## Ra4Mg4SbP3H4 in P3m1
HSE06 results
mixing energy relative to RaMgPH and RaMgSbH in the P3m1 structure: 7.691 meV/atom